| compound | symmetry | case | method | remark | highest Γ-point phonon frequency [cm-1] |
|---|---|---|---|---|---|
| Ta5Ru | Cmmm | +4.5% uniaxial strain along [100], other dimensions held | r²SCAN | without LO-TO splitting | 185 |
| SrCu2O2 | I41/amd | - | PBEsol | without LO-TO splitting | 612 |
| Cd3MgSTe3 | R3m | - | PBEsol | without LO-TO splitting | 281 |
| LiSc2O3H | Immm | - | MACE-MPA-0 (machine-learned potential) | without LO-TO splitting | 1897 |
| InGa₅B₂N₈ | #160 | - | r²SCAN | without LO-TO splitting | 1181 |
| KHBr₂ | #166 | uniaxial ε_[11̄00] = -3.6%, ε⊥ = 0 | PET-OMat-S (machine-learned potential) | without LO-TO splitting | 918 |
| lithium tin arsenide LiSnAs | #166 | under biaxial strain of -2% in the (101̄0) plane | PBEsol | without LO-TO splitting | 351 |
| Ag₃AuTeSe | #146 | under biaxial strain of -0.8% in the (0001) plane | r²SCAN | without LO-TO splitting | 194 |
| TaMo5 | Cmmm | at 10 GPa | EAM (force field) | without LO-TO splitting | 289 |
| Ba₄BiP₃O₁₀ | #1 | - | SevenNet-0+D3(BJ) (machine-learned potential) | without LO-TO splitting | 841 |
| Cd2Br3Cl3 | C2 | at 1 GPa | r²SCAN | without LO-TO splitting | 263 |
| rubidium gold copper selenide Rb₂AuCuSe₂ | #12 | -2% strain applied along the [001] axis | r²SCAN | without LO-TO splitting | 312 |
| scandium aluminum nitride Sc₃Al₂N₅ | #166 | under biaxial strain of +1% in the (0001) plane | PBEsol | without LO-TO splitting | 719 |
| L12 NbIr₃ | - | - | PET-OMAD-S (machine-learned potential) | without LO-TO splitting | 164 |
| barium rhodium gallium arsenide BaRh₂GaAs | #107 | - | HSE06 | without LO-TO splitting | 267 |
| Rb₂SnF₂Cl₄ | #12 | - | r²SCAN | doubtful: two programs disagree under PBEsol; without LO-TO splitting | 536 |
| nickel aluminum arsenide NiAlAs | #216 | - | r²SCAN | without LO-TO splitting | 278 |
| cesium sodium mercury antimonide Cs₂Na₂HgSb₂ | #166 | - | HSE06 | without LO-TO splitting | 193 |
| calcium indium gallium telluride Ca₂In₃GaTe₈ | #6 | - | PBEsol | without LO-TO splitting | 212 |
| TiCrMo | Imma | - | HSE06 | without LO-TO splitting | 387 |
| Hf₂SnSSe₅ | #156 | +2.4% strain applied along the [112̄0] axis | HSE06+D3(BJ) | without LO-TO splitting | 308 |
| TiRu2RhAl2 | P4mm | - | PET-OMat-S (machine-learned potential) | without LO-TO splitting | 356 |
| Sn₃Se₄Te₂ | #164 | +1.6% strain applied along the [112̄0] axis | rVV10 | doubtful: it relaxed to a cell whose proportions differ from the given one's by over 8%; without LO-TO splitting | 200 |
| zinc cadmium telluride ZnCd₃Te₄ | #25 | - | PET-MAD-S 1.6 (machine-learned potential) | without LO-TO splitting | 172 |